First-principles data

hydroxylated anatase TiO$_2$(001) at a terminal OH coverage of 4.7 nm⁻², surface Ti atom (bonded to 6 O; 1.4 Å below the adsorbate-free surface's top heavy atom) beside intact adsorbed HfI4, coverage 0.78 per nm²; r2SCAN ΔSCF on r2SCAN+rVV10 geometries (remark: its lab check passed, but had no case like this; the real surface's full reconstruction is left out; less sure for a transition metal in a compound); initial-state term of ΔE$_B$(Ti 2p3/2) relative to the substrate line -0.76 eV
Si(100)-(2×1), with one OH and one H on each dimer, and every OH on the same side of the row, Ti atom (in C4H12O4Ti; bonded to 4 O, and to O of the surface) of reacted Ti(OMe)4 (turned into C4H13O5Ti (with OH from the slab, on Si)), coverage 0.85 per nm²; r2SCAN ΔSCF on r2SCAN+rVV10 geometries (remark: not checked against measurements; the surface is metastable, as it has a lower form; other products may be lower; less sure for a transition metal in a compound); initial-state part of the Ti 2p3/2 shift (relative to Ti bonded to 4 O in gaseous Ti(OMe)4) 0.88 eV